{"compound": "unfunctionalized RuAl(110)", "system": "ordered monolayer of the amine C10H6F17N (R-NH2 → RNH2*, R = 1H,1H,2H,2H-perfluorodecyl), 2.28 molecules per nm², 2 per cell", "method": "BEEF-vdW on rev-vdW-DF2 geometries", "remark": "this kind of calculation missed its lab check; r2SCAN+rVV10's magnetism here may be an artefact; such changes were mostly too negative", "ΔΦ [eV]": -0.88}